Computed values

Compound; Symmetry; Case; Functional; Remark; Highest-frequency Γ mode without LO–TO splitting [cm⁻¹]
Al3 Cu1 Mo2; P4/mmm; -; HISS; without LO-TO splitting; 379
L12 TiPd3; Pm-3m; -1.2% biaxial strain in the (111) plane; MEAM (force field); without LO-TO splitting; 272
Ta1 W3; Immm; -; EAM (force field); without LO-TO splitting; 219
La4 Sn3; R-3; -; HISS; without LO-TO splitting; 143
Hf2MoGe2; P4/mbm; -; DFT-PBEsol; without LO-TO splitting; 285
Cl5 Cs2 O1 Ta1; I4mm; -; MACE-MPA-0 (machine-learned potential); without LO-TO splitting; 889
Ca1 Hg1 Si2 Zn1; I-4m2; -; DFT-PBEsol; without LO-TO splitting; 464
Co3 Ge1 Zn2; P-3m1; -; PET-OMat-S (machine-learned potential); without LO-TO splitting; 266
Ni1 Pd4 Ru1 Si3; Amm2; -; DFT-r2SCAN; without LO-TO splitting; 385
hcp Cu; P63/mmc; -; DFT-r2SCAN; without LO-TO splitting; 255
O3 Si1 Zn1; Cmcm; -; DFT-PBEsol; without LO-TO splitting; 772
RbLiAuBr4; Pmmm; -; MACE-MPA-0 (machine-learned potential); without LO-TO splitting; 189
Al4 Ca2 Cu1 Pt1; Amm2; -; SevenNet-l3i5 (machine-learned potential); without LO-TO splitting; 295
La1 Sn1 Te3; P-31m; -; MACE-MPA-0+D3(BJ) (machine-learned potential); without LO-TO splitting; 193
Ag2 Al2 Ge1 Ta1; I4/mmm; -; DFT-HSE06; without LO-TO splitting; 272
C16H8N2; P-1; -; HSE06+D3(BJ); "doubtful: the cell isn't fully relaxed; without LO-TO splitting"; 3235
Nb3 Sn2; P4/mbm; -; PET-OMat-S (machine-learned potential); without LO-TO splitting; 245
CuNiSn8; C222; -; PET-OMat-S (machine-learned potential); without LO-TO splitting; 173
In3 O2 Y6; I4/mmm; -; MACE-MPA-0 (machine-learned potential); without LO-TO splitting; 299
Mg1 O1 Sc3; Cmcm; -; SevenNet-0 (machine-learned potential); "doubtful: it relaxed to a cell whose proportions differ from the given one's by over 8%; without LO-TO splitting"; 356
Ag1 Cu1 In2 Se4; I-42m; -; MACE-MPA-0 (machine-learned potential); without LO-TO splitting; 188
Co3 Mo2; R-3m; -; EAM (force field); without LO-TO splitting; 251
YGa5AlN7; R3m; -; SevenNet-l3i5 (machine-learned potential); without LO-TO splitting; 721
Al3 Ni1; Pmmm; -0.8% biaxial strain in the (001) plane; EAM (force field); without LO-TO splitting; 364
In4 S1 Sb4 Zn1; R3m; -; PET-OMat-S (machine-learned potential); without LO-TO splitting; 274
LaAuGa; P63/mmc; -; DFT-PBEsol; without LO-TO splitting; 180
ordered Ta0.5Nb0.5Co2Mo; P-4m2; -; PET-OMat-S (machine-learned potential); without LO-TO splitting; 233
C14H16N2O6; P-1; at 4 GPa; rVV10; "doubtful: the cell isn't fully relaxed; without LO-TO splitting"; 3532
Ga1 Pt1 U1; P-62m; -; DFT-PBEsol; without LO-TO splitting; 212
Co3 Ga1 Ge2; P6/mmm; -; DFT-PBEsol; without LO-TO splitting; 347
Br2 I2 Na2 Zn1; P1; -; DFT-HSE06; without LO-TO splitting; 200
La3Ru2Ge3; C2/m; -; PET-OMat-S (machine-learned potential); without LO-TO splitting; 285